DFT results

Formula  Symmetry  Method  Result
LaFe₄B₄  P4₂/n, tetragonal  DFT (r2SCAN)  average partial charge on lanthanum by Bader partitioning 1.54 e; average partial charge on iron by Bader partitioning 0.30 e; average partial charge on boron by Bader partitioning -0.69 e
MnMoF₆  R-3, rhombohedral  r2SCAN+U  formation energy relative to the convex hull 0.0 meV atom⁻¹; crystallographic density Dx 3.90 g/cm³
YSc4Zn5  P4/mmm  DFT (r2SCAN)  B0 78 GPa
La4CSe3  P2/c  r2SCAN+rVV10  La–C nearest-neighbor distance 2.65 angstrom; La–Se nearest-neighbor distance 2.97 angstrom